Computed values

[DFT-r2SCAN] AlFeNb (#74): field gradient Vzz (Nb) = 0.97 ×10²¹ V/m², field gradient's asymmetry (Nb) = 0.67, quadrupole coupling size (Nb) = 7.47 MHz, highest NQR line (Nb) = 1.20 MHz, field gradient Vzz (Fe) = -1.95 ×10²¹ V/m², field gradient's asymmetry (Fe) = 0.35
[DFT-r2SCAN] BaCuNiP2 (#119): field gradient Vzz (Ba) = -4.04 ×10²¹ V/m², field gradient's asymmetry (Ba) = 0.00, quadrupole coupling size (Ba) = 23.1 MHz, highest NQR line (Ba) = 11.5 MHz, field gradient Vzz (Ni) = 1.19 ×10²¹ V/m², field gradient's asymmetry (Ni) = 0.00
[DFT-r2SCAN] AlIrZr2 (#11): field gradient Vzz (Al) = 3.19 ×10²¹ V/m², field gradient's asymmetry (Al) = 0.06, quadrupole coupling size (Al) = 11.3 MHz, highest NQR line (Al) = 3.40 MHz
[DFT-r2SCAN] AlO6TeY (#163): field gradient Vzz (Y) = -4.33 ×10²¹ V/m², field gradient's asymmetry (Y) = 0.00, field gradient Vzz (Al) = 0.43 ×10²¹ V/m², field gradient's asymmetry (Al) = 0.00, quadrupole coupling size (Al) = 1.54 MHz, highest NQR line (Al) = 0.463 MHz
[r2SCAN+U] TlBa2CuHgO5 (I4mm): field gradient Vzz (Tl) = -50.6 ×10²¹ V/m², field gradient's asymmetry (Tl) = 0.00, field gradient Vzz (Cu) = -12.0 ×10²¹ V/m², field gradient's asymmetry (Cu) = 0.00, quadrupole coupling size (Cu) = 63.8 MHz, highest NQR line (Cu) = 31.9 MHz
[DFT-r2SCAN] Ca6O8Pb (#225): field gradient Vzz (Ca) = 1.63 ×10²¹ V/m², field gradient's asymmetry (Ca) = 0.59, quadrupole coupling size (Ca) = 1.60 MHz, highest NQR line (Ca) = 0.331 MHz, field gradient Vzz (Pb) = 0.00 ×10²¹ V/m²
[r2SCAN+rVV10] Ba3Ta2S8 (R-3m): field gradient Vzz (Ta) = -7.24 ×10²¹ V/m², field gradient's asymmetry (Ta) = 0.00, quadrupole coupling size (Ta) = 555 MHz, highest NQR line (Ta) = 119 MHz
[DFT-r2SCAN] Fe2As3Se (Pm): field gradient Vzz (Se) = -10.7 ×10²¹ V/m², field gradient's asymmetry (Se) = 0.53